Simulation summary

low-density a-InGaZnO₄ (ρ = 5.24 g/cm³), O atom (bonded to 1 In and 2 Ga at 1.85 to 2.14 Å), undefected host, quenched structure no. 7; HSE06 on r²SCAN geometries (remark: such values missed their lab check; a learned potential made the glass); oxygen-17 quadrupolar coupling C_Q: 5.97 MHz